Calculated properties

According to HISS, N on O's site in amorphous In-Ga oxide (In:Ga = 1:1) (at an O site originally bonded to Ga at 1.98 Å, Ga at 2.04 Å, In at 2.16 Å, In at 2.54 Å) (remark: a learned potential made the glass; not checked against measurements, and a related check on crystals missed; a single hole may be bound too weakly; one site in one model) has an effective electron correlation energy (U) of -0.29 eV. At the HSE level, oxygen vacancy (V_O) close to the interface between amorphous Al₂O₃ and amorphous InGa₃Zn₂O₈ (site with 2 Ga and 2 Zn neighbors in amorphous InGa₃Zn₂O₈, 2.4 Å away from interface 1) (remark: one site in one model; includes a wider rearrangement of the stack; not converged with the cell's size; a lower structure may be missing; this method missed its lab check) shows an effective correlation energy U_eff at charge state +1 of -0.53 eV. According to TASK, an O vacancy near the interface of monoclinic HfO₂(001) on amorphous SiO₂ (3.5 Å into monoclinic HfO₂ from interface 2, site bonded to 3 Hf) (remark: one site in one model; the same calculation in HSE06 missed its lab check) has an effective correlation energy U_eff at charge state -1 of 0.12 eV. At the r²SCAN level, interstitial H near the interface of pseudomorphic Si0.75Ge0.25 on Si(001) (1.3 Å into the Si0.75Ge0.25 from interface 1, bonded to 2 Si at charge +1, bonded to 1 Si at charge -1) (remark: one site in one model; its depth differs with its charge; the same calculation in HSE06 missed its lab check) shows an effective correlation energy U_eff at charge state 0 of -0.17 eV. According to TASK, oxygen vacancy (V_O) close to the interface between amorphous Al₂O₃ and amorphous SiO₂ (site in the amorphous Al₂O₃ film, 5.2 Å off interface 1, CN = 4 (Al)) (remark: one site in one model; not converged with the cell's size; the same calculation in HSE06 missed its lab check) has an effective correlation energy U_eff at charge state -1 of -0.35 eV. According to HISS, N_O in a-InGaZnO₄ (O site, first coordination shell in the undefected structure: 2 Ga (1.83, 1.85 Å) + 1 Zn (1.96 Å)) (remark: a learned potential made the glass; not checked against measurements, and a related check on crystals missed; a single hole may be bound too weakly; one site in one model) has an effective electron correlation energy (U) of 1.09 eV. At the HSE level, near-interfacial O_i defect in an a-HfO₂/a-In₃GaZn₂O₈ stack (0.4 Å into the amorphous In3GaZn2O8 from interface 1, bonded to 1 Hf + 1 O + 2 Zn at charge 0, bonded to 2 In + 2 Zn at charge -2) (remark: one site in one model; not converged with the cell's size; this method missed its lab check) shows an effective correlation energy U_eff at charge state -1 of -1.00 eV. At the HISS level, a peroxide defect (q = +2) formed by hole self-trapping in amorphous In-Ga oxide with In:Ga = 1:2 (on atoms within a few Å of an O site at the top of the valence band, originally bonded to Ga at 1.81 Å, Ga at 1.86 Å) (remark: a learned potential made the glass; not checked against measurements, and a related check on crystals missed; a single hole may be bound too weakly; one site in one model) shows an effective electron correlation energy (U) of -0.36 eV. At the HISS level, O interstitial in amorphous Ga-Zn-O (Ga:Zn = 1:1) (site with a peroxide configuration at q = 0, one O bonded to two Zn (1.96, 1.98 Å), the other to Ga (1.91 Å) and Zn (2.17 Å)) (remark: a learned potential made the glass; not checked against measurements, and a related check on crystals missed; a single hole may be bound too weakly; one site in one model) shows an effective electron correlation energy (U) of -0.82 eV. According to HSE06 (relaxed in HSE06), N_O in a-Ga₂O₃ (at an O site with original Ga–O bond lengths of 1.83, 1.90 and 1.93 Å) (remark: a learned potential made the glass; not checked against measurements, and a related check on crystals missed; one site in one model) has an effective electron correlation energy (U) of 0.33 eV. At the HISS level, an O vacancy near the interface of SiO2 on Si3N4 (2.6 Å into the amorphous SiO2 from interface 2, at a site bonded to 2 Si) (remark: one site in one model; not converged with the cell's size; the same calculation in HSE06 missed its lab check) shows an effective correlation energy U_eff at charge state +1 of -1.13 eV. At the HSE06 (relaxed in HSE06) level, an O-O dimer formed by self-trapped holes (peroxide, defect charge +2) in an amorphous oxide with cation ratio In:Ga:Zn = 2:1:1 (in a few-Å radius around an O site at the VB edge, original nearest neighbors Ga 1.88 Å, Zn 1.88 Å, Zn 1.91 Å) (remark: a learned potential made the glass; not checked against measurements, and a related check on crystals missed; one site in one model) shows an effective electron correlation energy (U) of -0.45 eV. According to HSE, near-interfacial O_i defect in an a-HfO₂/a-InGaZn₄O₇ stack (defect 7.1 Å deep in amorphous InGaZn₄O₇ from interface 1, attached to 1 In, 1 O and 1 Zn when its charge is 0, to 1 Ga, 1 In and 1 Zn when it is -2) (remark: one site in one model; the defect moves or rebonds away from this site; not converged with the cell's size; this method missed its lab check) has an effective correlation energy U_eff at charge state -1 of -0.84 eV. According to TASK, an O vacancy near the SiO₂/strained-Si₀.₇₅Ge₀.₂₅(001) interface, strain set by Si (site in the amorphous SiO₂ film, 2.7 Å off interface 1, CN = 2 (Si)) (remark: one site in one model; not converged with the cell's size; the same calculation in HSE06 missed its lab check) has an effective correlation energy U_eff at charge state +1 of -2.24 eV. According to TASK, Si in place of C close to the boundary between the SiO₂ film and the 4H-SiC(11-20) substrate (4-fold Si-coordinated site in 4H-SiC, 2.0 Å away from interface 2) (remark: one site in one model; the same calculation in HSE06 missed its lab check) has an effective correlation energy U_eff at charge state 0 of 2.98 eV. At the HISS level, nitrogen vacancy near the interface of (1-100)-oriented GaN with SiO₂ (3.4 Å into the GaN from interface 2, site bonded to 4 Ga) (remark: one site in one model; the same calculation in HSE06 missed its lab check) shows an effective correlation energy U_eff at charge state +2 of -0.10 eV, an effective correlation energy U_eff at charge state +1 of 2.59 eV and an effective correlation energy U_eff at charge state 0 of 0.12 eV. At the r²SCAN level, nitrogen substituting for oxygen in amorphous indium gallium zinc oxide (In:Ga:Zn = 3:1:1) (O site, first coordination shell in the undefected structure: 2 Zn (1.91, 1.94 Å) + 1 In (2.10 Å)) (remark: a learned potential made the glass; not checked against measurements, and a related check on crystals missed; a single hole may be bound too weakly; one site in one model; may include the glass's own relaxation; includes a lasting rearrangement of the glass; in a larger cell the conduction band may take its electrons) shows an effective electron correlation energy (U) of 1.09 eV. According to HISS, a Si dangling bond (backed by three Si, a model of the Pb1 centre) near the interface of Si₄O₅N₂ on (001) silicon (1.1 Å from interface 2 on the Si side) (remark: one site in one model; the same calculation in HSE06 failed its lab check) has an effective correlation energy U_eff at charge state 0 of 1.25 eV. At the r²SCAN level, N-doped amorphous Ga-Zn-O (one N_O, Ga:Zn = 1:2) (O site, first coordination shell in the undefected structure: 2 Ga (1.86, 1.87 Å) + 1 Zn (2.00 Å)) (remark: a learned potential made the glass; not checked against measurements, and a related check on crystals missed; a single hole may be bound too weakly; one site in one model) shows an effective electron correlation energy (U) of 0.23 eV. According to r²SCAN, interstitial H near the Si₃N₄/Si(001) interface (1.0 Å into the Si from interface 1, bonded to 1 N at charge +1, bonded to 1 Si at charge -1) (remark: one site in one model; the same calculation in HSE06 missed its lab check) has an effective correlation energy U_eff at charge state 0 of -0.52 eV. At the r²SCAN level, an interface-adjacent H interstitial in the Al₂O₃/Al₀.₂₅Ga₀.₇₅N(0001) heterostructure (amorphous Al₂O₃ side of interface 1, 3.8 Å in, Al₀.₂₅Ga₀.₇₅N Ga face (0001), bonds to 1 O when q = +1, to 2 Al when q = -1) (remark: one site in one model; its depth differs with its charge; the same calculation in HSE06 missed its lab check) shows an effective correlation energy U_eff at charge state 0 of -2.91 eV. According to r²SCAN+rVV10, V_O near the a-HfO₂/1L-WSe₂ interface (site in the amorphous HfO₂ film, 4.2 Å off interface 2, CN = 3 (Hf)) (remark: one site in one model; a nearby site is lower; a lower state of another sort isn't counted; not converged with the cell's size; a lower structure may be missing; the same calculation in HSE06 missed its lab check) has an effective correlation energy U_eff at charge state +1 of -0.52 eV. At the HSE level, an interstitial O2 molecule in amorphous In-Ga oxide (In:Ga = 2:1) (at a site beside a void where it rests at charge 0 as a triplet O2 molecule, with O bonded to no metal, and O bonded to no metal) (remark: a learned potential made the glass; not checked against measurements, and a related check on crystals missed; one site in one model) shows an effective electron correlation energy (U) of 0.74 eV. According to HSE, an O₂ molecule at an interstitial site in amorphous InGaZnO with an In:Ga:Zn ratio of 5:1:6 (void-adjacent site average) (remark: a learned potential made the glass; not checked against measurements, and a related check on crystals missed) has an effective electron correlation energy (U) of 0.43 eV. At the r²SCAN level, N-doped amorphous In-Ga-O (one N_O, In:Ga = 1:5) (at an O site with original Ga–O bond lengths of 1.87, 1.91 and 1.92 Å) (remark: a learned potential made the glass; not checked against measurements, and a related check on crystals missed; a single hole may be bound too weakly; one site in one model) shows an effective electron correlation energy (U) of 0.30 eV. According to DD-PBE0, N-doped amorphous In-Zn-O (one N_O, In:Zn = 1:2) (at the oxygen position bound to zinc at 1.92, 1.99 and 2.08 Å and to indium at 2.10 Å before defect formation) (remark: a learned potential made the glass; not checked against measurements, and a related check on crystals missed; a single hole may be bound too weakly; one site in one model) has an effective electron correlation energy (U) of -1.14 eV. At the HSE level, an O-O dimer formed by self-trapped holes (peroxide, defect charge +2) in an amorphous oxide with cation ratio In:Ga:Zn = 3:2:1 (on atoms within a few Å of an O site at the VBM, initial O–In bond lengths 2.01, 2.04 and 2.11 Å) (remark: a learned potential made the glass; not checked against measurements, and a related check on crystals missed; a single hole may be bound too weakly; one site in one model) shows an effective electron correlation energy (U) of -0.52 eV. At the HSE06 (relaxed in HSE06) level, a peroxide defect (q = +2) formed by hole self-trapping in amorphous In-Zn oxide with In:Zn = 1:5 (on atoms within a few Å of an O site at the top of the valence band, originally bonded to Zn at 1.90 Å, Zn at 1.98 Å, Zn at 1.98 Å, Zn at 2.18 Å, Zn at 2.29 Å) (remark: a learned potential made the glass; not checked against measurements, and a related check on crystals missed; one site in one model) shows an effective electron correlation energy (U) of -0.52 eV. According to HSE06 (relaxed in HSE06), O_i in a-In-Ga-Zn-O (In:Ga:Zn = 2:1:2) (site with a peroxo group for q = 0, binding Zn (1.95 Å) and In (2.14 Å) through one O, and two In (2.17, 2.34 Å) through the other) (remark: a learned potential made the glass; not checked against measurements, and a related check on crystals missed; one site in one model) has an effective electron correlation energy (U) of -0.83 eV. According to HISS, an O-O dimer formed by self-trapped holes (peroxide, defect charge +2) in an amorphous oxide with cation ratio In:Ga:Zn = 1:1:2 (on atoms within a few Å of an O site at the VBM, initial O–Zn bond lengths 1.83, 1.91 and 1.92 Å) (remark: a learned potential made the glass; not checked against measurements, and a related check on crystals missed; a single hole may be bound too weakly; one site in one model) has an effective electron correlation energy (U) of 0.19 eV. At the r²SCAN level, nitrogen substituting for oxygen in amorphous indium gallium zinc oxide (In:Ga:Zn = 2:1:3) (at an O site with original Zn–O bonds of 1.98 and 2.02 Å and In–O bonds of 2.07 and 2.23 Å) (remark: a learned potential made the glass; not checked against measurements, and a related check on crystals missed; a single hole may be bound too weakly; one site in one model) shows an effective electron correlation energy (U) of 0.43 eV. According to HSE, the H interstitial near the SiO₂/Si(001) interface (model 3) (site in a-SiO₂ at 5.6 Å from interface no. 1, bound to 1 O in the +1 state and to 1 Si in the -1 state) (remark: one site in one model; a lower state of another sort isn't counted; its depth differs with its charge; this method missed its lab check) has an effective correlation energy U_eff at charge state 0 of -1.32 eV.